{"compound": "PdCuSe2", "space_group": "Pmna, #53", "method": "r2SCAN meta-GGA", "average interband dielectric loss factor ε″ over the 800–2500 nm band": 11}